Q: What does PET-OMat-S (machine-learned potential) give for Fe2 Mn1 Ta3 (P4/mmm)?
A: The volume per atom is 14 Å³ per atom.

Task: estimate the r²SCAN result for ZrNbSiGe (Pmmm) (+1% biaxial strain in the (100) plane, other dimensions held).
Answer: computed band gap E_g 0.0 eV

Task: estimate the PBEsol+D3 result for F4 La2 Se2 Sr1 (I4/mmm).
Answer: hole effective mass m_h* harmonically averaged over directions 0.519 m_0

Q: What does r²SCAN give for Cd1 Na2 S1 Te1 (P3m1)?
A: The hole effective mass m_h* harmonically averaged over directions is 0.390 m_0.